DFT results

- monoclinic PbSn4HgSe6 (P2/m), +3% biaxial strain in (010), no Poisson relaxation: hybrid DFT (HSE06) mean density of states in a window of roughly ±0.4 eV centred on E_F 0.107 states/eV per atom
- tetragonal CuPS3 (P42/mnm), pressurized to 4 GPa: hybrid DFT (HSE06) mean atomic volume 19.1 A^3/atom